We ran DFT-PBEsol on trigonal Mg3N2 (P-3m1, trigonal) and found that its heat of formation is -0.69 eV per atom. Experiment gives Mg3N2 (cubic, Ia-3) a formation enthalpy of -0.9566 eV/atom (298 K). When trigonal Hf2O (P-3m1, trigonal) is calculated with DFT-PBEsol, the heat of formation is -1.85 eV per atom. We ran GAM on MgVF6 (R-3) (remark: doubtful: it includes the strain energy of another functional's geometry) and found that its heat of formation is -3.03 eV per atom. We ran revTPSS on trigonal Zn6Se5Te (P-3m1, trigonal) (remark: doubtful: it includes the strain energy of another functional's geometry) and found that its heat of formation is -0.37 eV per atom. When InAl3PBi3 (Pmm2) is calculated with PET-OMAD-S (machine-learned potential), the heat of formation is 0.00 eV per atom. When cubic Cr7Ge (Pm-3, cubic) is calculated with RPA@r²SCAN, the heat of formation is 0.00 eV per atom. When tetragonal Sr3Fe2O4Cl2 (I4/mmm, tetragonal) is calculated with DFT-HSE06, the heat of formation is -2.25 eV per atom. When orthorhombic Al4Sb3Se (Cmmm, orthorhombic) is calculated with BEEF-vdW, the heat of formation is -0.03 eV per atom. When orthorhombic RuW3Ni2Ag2Al8 (Fmmm, orthorhombic) is calculated with MACE-MPA-0 (machine-learned potential), the heat of formation is -0.17 eV per atom. When trigonal Pt2NiAuAl6 (P3m1, trigonal) is calculated with MACE-MPA-0 (machine-learned potential), the heat of formation is -0.74 eV per atom. When monoclinic Mg3CdHf4Ni6 (Pm, monoclinic) is calculated with MS1 (remark: doubtful: it includes the strain energy of another functional's geometry), the heat of formation is -0.21 eV per atom. When BaFePdP2 (F222) is calculated with DFT-HSE06, the heat of formation is -0.83 eV per atom.